Computed values

crystal & space group & theory & me* [mₑ] \\
\hline
BaHgBr6 & P2/m, No. 10 & r2SCAN+rVV10 & 0.65 \\
CsAgSiAs2 & Cmme & r2SCAN+rVV10 & 0.23 \\
CuZn2F6 & P42/mnm, No. 136 & r²SCAN & 32.00 \\
Ba3GeAs4 & Pnma, No. 62 & r2SCAN+rVV10 & 0.68 \\
BaAu2SnS4 & C2221 & r2SCAN+rVV10 & 0.40 \\
cubic perovskite KVF3 & - & r2SCAN+U & 0.54 \\
CsCoMo2O8 & C2/m, No. 12 & r2SCAN+U & 2.50 \\
RbNpSeS & R3m, No. 160 & r2SCAN+rVV10 & 0.61 \\
CaRhF6 & R-3, No. 148 & r²SCAN & 8.50 \\
LiSb3O8 & P21/c & r²SCAN & 0.35 \\
Bi17W3O34 & P1, No. 1 & r2SCAN+U & 3.50 \\
TlYZnSe3 & Cmcm & r2SCAN+rVV10 & 0.68 \\
RbKTeO3 & P321, No. 150 & r²SCAN & 1.40 \\
Hg2Te2O7 & C2/c & r²SCAN & 1.50 \\
Mn3FeCr8O16 & Cm, No. 8 & r2SCAN+U & 1.10 \\
NaGaCr2O8 & C2/m, No. 12 & r²SCAN & 2.90 \\
NaWO2(PO4) & P21/c, No. 14 & r²SCAN & 8.20 \\
RbAgRuBr6 & C2, No. 5 & r2SCAN+rVV10 & 21.00 \\
Ca2H2Te & I4/mmm, No. 139 & r²SCAN & 0.44 \\
CsCuMgS2 & Cmme, No. 67 & r2SCAN+rVV10 & 0.43 \\
SrTaF7 & P21/m, No. 11 & r²SCAN & 15.00 \\
C15H11BF2N2 & C2/c, No. 15 & r2SCAN+rVV10 & 3.80 \\
Tl2MnCl6 & Fm-3m & r2SCAN+U+rVV10 & 1.10 \\
NaCdSe & P-1, No. 2 & r2SCAN+rVV10 & 0.43 \\